Crystal & System & Functional & Remark & Result \\
\hline
thermal ALD of NiSi on Ni/Si-terminated NiSi(111) using NiCl$_2$ and then Si$_3$H$_8$ & doses: 10 Pa for 2 s then 100 Pa for 10 s, with 5 s purges & a mean-field microkinetic model on rev-vdW-DF2 (worse than guessing on published processes) & this model missed its lab check; growth from the precursor alone may be false; some by-products' volatility is assumed; self-limited growth, off the film's composition; the amount may depend on the film's assumed reach; growth may be false, as a reactant would probably just condense & net Ni GPC at 200 °C 23 atoms/nm²; net Si GPC at 200 °C 46 atoms/nm² \\
thermal ALD of Ni2Si on Ni-terminated δ-Ni2Si(100) (axes b < a < c) from Ni(iPr-dad)2, then SiH4 & doses: 10 Pa for 2 s then 100 Pa for 10 s, with 5 s purges, iPr-dad: 1,4-diisopropyl-1,4-diazabutadiene & a mean-field microkinetic model on r²SCAN+rVV10//rev-vdW-DF2 (worse than guessing on published processes) & this model missed its lab check; growth from the precursor alone may be false; the model has no sink for the precursor's carbon, so any that stays limits growth; saturation is unsure, as dense layers rebuild the surface; no growth of Ni2Si, with solid SiC favoured; that may be false, as this functional puts deposition too far uphill; a gap in growth may be false, as a full layer can jam in the model & net Ni GPC at 400 °C 0.036 atoms/nm²; net Si GPC at 400 °C 0.073 atoms/nm² \\